DFT (PBEsol) predicts that MgCd3S2Se2 [Cm] (-1% biaxial strain in the (001) plane) has a harmonic average of the effective mass of holes over crystal directions of 0.265 mₑ, an energy relative to the unstrained structure of 1.122 meV/atom and a mean biaxial stress (tension positive) of -0.609 GPa.

DFT (PBE) gives BaFe2HfO6 [R3] a harmonic average of the effective mass of holes over crystal directions of 2.254 mₑ and a largest atomic spin magnetic moment of 3.910 Bohr magnetons.

rev-vdW-DF2 gives GeBi2Sb2Te7 [P3m1, trigonal] (under biaxial strain of -2.4% in the (0001) plane) (remark: doubtful: the gap is so narrow that the bands may be inverted) a harmonic average of the effective mass of holes over crystal directions of 0.069 mₑ.

r2SCAN meta-GGA predicts that cubic BAs [F-43m] has a harmonic average of the effective mass of holes over crystal directions of 0.219 mₑ.

DFT (PBE) predicts that ordered Al0.5In0.5N [Cm, monoclinic] (keeping the InGaN2 lattice) has a harmonic average of the effective mass of holes over crystal directions of 0.319 mₑ.

DFT (PBEsol) predicts that rutile tin dioxide (under biaxial strain of +0.75% in the (110) plane) has a harmonic average of the effective mass of holes over crystal directions of 1.405 mₑ, an energy relative to the unstrained structure of 1.913 meV/atom and a mean biaxial stress (tension positive) of 3.665 GPa.

DFT (PBEsol) predicts that SnWO5 [Pm, monoclinic] (under biaxial strain of +1.5% in the (001) plane) (remark: doubtful: the gap is so narrow that the bands may be inverted) has a harmonic average of the effective mass of holes over crystal directions of 2.132 mₑ.

r2SCAN meta-GGA predicts that GaAlB2N4 [Pmm2] (remark: doubtful) has a harmonic average of the effective mass of holes over crystal directions of 1.166 mₑ.

PBE+D3(BJ) gives PbZnI4 [P3m1, trigonal] (under biaxial strain of +1.2% in the (0001) plane) a harmonic average of the effective mass of holes over crystal directions of 0.705 mₑ, an energy relative to the unstrained structure of 1.344 meV/atom and a mean biaxial stress (tension positive) of 0.510 GPa.

DFT (PBE) predicts that ordered Hf0.5Zr0.5O2 [P-4m2, tetragonal] (under biaxial strain of -0.8% in the (001) plane) (remark: doubtful) has a harmonic average of the effective mass of holes over crystal directions of 1.259 mₑ.

DFT (PBE) predicts that SnSi2C3 [Cm] (-0.75% biaxial strain in the (001) plane) has a harmonic average of the effective mass of holes over crystal directions of 0.458 mₑ, an energy relative to the unstrained structure of 1.918 meV/atom and a mean biaxial stress (tension positive) of -3.376 GPa.

GFN1-xTB (tight binding) gives ordered MoS0.25Se1.75 [P3m1, trigonal] (under biaxial strain of +0.8% in the (0001) plane) (remark: doubtful: it relaxed to a cell whose proportions differ from the given one's by over 8%) a harmonic average of the effective mass of holes over crystal directions of 1.388 mₑ, an energy relative to the unstrained structure of 1.262 meV/atom and a mean biaxial stress (tension positive) of 1.233 GPa.

DFT (PBE) gives ordered PbZr0.5Hf0.5O3 [P4/mmm, tetragonal] (remark: doubtful) a harmonic average of the effective mass of holes over crystal directions of 0.436 mₑ.

DFT (PBE) gives Ba3HfSn2O9 [P-3m1, trigonal] (remark: doubtful) a harmonic average of the effective mass of holes over crystal directions of 1.076 mₑ.

r2SCAN meta-GGA predicts that ordered Ga0.5Al0.5As0.5Sb0.5 [Cm, monoclinic] has a harmonic average of the effective mass of holes over crystal directions of 0.213 mₑ.

DFT (PBE) predicts that Ti3SiO8 [Cmmm, orthorhombic] (sheared by +3.6% between the [010] and [100] axes) has a harmonic average of the effective mass of holes over crystal directions of 2.744 mₑ.

PW91 gives Tl3SbTe3 [R3m, rhombohedral] (sheared by +3% between the [1-100] and [0001] axes) a harmonic average of the effective mass of holes over crystal directions of 0.486 mₑ.

DFT (PBEsol) predicts that TiGeSi4N8 [F-43m, cubic] (remark: doubtful) has a harmonic average of the effective mass of holes over crystal directions of 1.227 mₑ.

DFT (PBEsol) gives ordered Sn0.5GeSi1.5N4 [C2, monoclinic] (under biaxial strain of -2% in the (001) plane) (remark: doubtful) a harmonic average of the effective mass of holes over crystal directions of 1.264 mₑ.

DFT (PBEsol) gives orthorhombic lanthanum dititanate [Cmc2_1, orthorhombic] (ε_[010] = -3.6%, uniaxial) a harmonic average of the effective mass of holes over crystal directions of 2.009 mₑ, an energy relative to the unstrained structure of 10.14 meV/atom and a uniaxial stress (+ tensile, − compressive) of -7.328 GPa.

DFT-LDA predicts that Ba3HfTi2O9 [Amm2, orthorhombic] (remark: doubtful) has a harmonic average of the effective mass of holes over crystal directions of 1.394 mₑ.

DFT (PBE) predicts that Ga3V3N8 [Pm, monoclinic] has a harmonic average of the effective mass of holes over crystal directions of 1.466 mₑ.

DFT (PBEsol) gives Sc2Al3B3N8 [Pm] (at 2 GPa) a harmonic average of the effective mass of holes over crystal directions of 1.341 mₑ.

r²SCAN+rVV10 predicts that mercurous sulfate (Hg2SO4) [P2/c, monoclinic] (under biaxial strain of -2% in the (001) plane) has a harmonic average of the effective mass of holes over crystal directions of 0.508 mₑ.

GLLB-SC gives Al6P3As2Sb [C2, monoclinic] a harmonic average of the effective mass of holes over crystal directions of 0.332 mₑ.

DFT (PBEsol) predicts that GeSi2N4 [Imma] has a harmonic average of the effective mass of holes over crystal directions of 0.685 mₑ.

DFT (PBEsol) gives GeSi2O6 [C2, monoclinic] (remark: doubtful) a harmonic average of the effective mass of holes over crystal directions of 3.354 mₑ.

DFT (PBE) gives HfTeO4 [Cmmm, orthorhombic] a harmonic average of the effective mass of holes over crystal directions of 2.756 mₑ.

DFT-LDA predicts that KBBF (KBe2BO3F2) [R32, rhombohedral] (under biaxial strain of -0.75% in the (0001) plane) has a harmonic average of the effective mass of holes over crystal directions of 2.329 mₑ.

DFT (PBEsol) predicts that MgCd2Zn3Se6 [P31m, trigonal] has a harmonic average of the effective mass of holes over crystal directions of 0.282 mₑ.

r²SCAN+rVV10 predicts that BaK2S2 [P-3m1, trigonal] (ε_[11-20] = +1%, uniaxial) (remark: doubtful) has a harmonic average of the effective mass of holes over crystal directions of 2.543 mₑ.

rev-vdW-DF2 predicts that ordered W0.25Mo0.75S0.75Te1.25 [Pm, monoclinic] (at 2 GPa) (remark: doubtful) has a harmonic average of the effective mass of holes over crystal directions of 1.936 mₑ.